DFT results

GaIn2BSb4 in Pm / r²SCAN / average DOS within approximately ±0.4 eV of the Fermi level 0.110 states/eV per atom / energy relative to the composition-weighted average of InBSb2 and InGaSb2 in their P3m1 forms 0.679 meV atom⁻¹
Ga6Cu6Zr in C2/m, neutral Ga_{Cu} (site 1 of 2), calculated in a cell of 26 atoms / HSE06 / average DOS within approximately ±0.4 eV of the Fermi level 0.187 states/eV per atom
CrPd2Au in P4/mmm / r²SCAN / average DOS within approximately ±0.4 eV of the Fermi level 0.844 states/eV per atom / DOS spin polarization near E_F 59.22 % / Voigt–Reuss–Hill shear modulus 59.72 GPa / isotropic Young's modulus in the Voigt–Reuss–Hill (VRH) scheme 158.9 GPa / c11 210.4 GPa / c12 116.5 GPa
Nb3As2P in Imm2 / r²SCAN / average DOS within approximately ±0.4 eV of the Fermi level 0.244 states/eV per atom
AgPd3Se6 in R3 / LAK (remark: doubtful) / average DOS within approximately ±0.4 eV of the Fermi level 0.418 states/eV per atom
W2VSi6 in I4/mmm / HSE12 / average DOS within approximately ±0.4 eV of the Fermi level 0.187 states/eV per atom
PtNi3Ge4 in Pm / MS0 / average DOS within approximately ±0.4 eV of the Fermi level 0.317 states/eV per atom
AuBa2Si in R3m / r2SCAN+SOC / average DOS within approximately ±0.4 eV of the Fermi level 0.622 states/eV per atom
Ru3ZrC in Pm-3m, Y_{Zr}, 1/8 substitution / HSE06 / average DOS within approximately ±0.4 eV of the Fermi level 0.219 states/eV per atom
Ni7Ge4 in P-6m2, neutral Ge vacancy (10-fold site), 33-atom cell / HSE06 / average DOS within approximately ±0.4 eV of the Fermi level 0.382 states/eV per atom
Cr3Si-type PtNb3, Ga_{Nb}, 1/24 substitution / r²SCAN / average DOS within approximately ±0.4 eV of the Fermi level 0.917 states/eV per atom
PdNi7 in R-3m, Cu substituting for Ni (site 3 of 4), 3.57% Cu / r²SCAN / average DOS within approximately ±0.4 eV of the Fermi level 1.158 states/eV per atom / DOS spin polarization near E_F -74.62 % / total spin moment m_s of the cell 20.49 μ_B / largest atomic spin magnetic moment 0.800 μ_B
InCoRhSc in F-43m, Ga_{In}, 1/8 substitution / r2SCAN+SOC / average DOS within approximately ±0.4 eV of the Fermi level 0.385 states/eV per atom
ScCoRhSn in Pmmm / GGA-PBEsol / average DOS within approximately ±0.4 eV of the Fermi level 0.579 states/eV per atom / DOS spin polarization near E_F 10.36 % / Voigt–Reuss–Hill shear modulus 52.49 GPa / isotropic Young's modulus in the Voigt–Reuss–Hill (VRH) scheme 141.6 GPa / largest atomic spin magnetic moment 0.661 μ_B / energy relative to the composition-weighted average of ScCo2Sn and ScRh2Sn in their P4/mmm forms 19.38 meV atom⁻¹
Al6PtSr in P4/mmm / HSE06 / average DOS within approximately ±0.4 eV of the Fermi level 0.246 states/eV per atom
NpSb2 in Cmce / PBEsol+SOC / average DOS within approximately ±0.4 eV of the Fermi level 1.883 states/eV per atom / largest atomic spin magnetic moment 3.223 μ_B / largest single-atom μ_orb (magnitude) 3.291 μ_B [experiment: ordered moment = 1.9 μB (LaSb2 type, for Np)]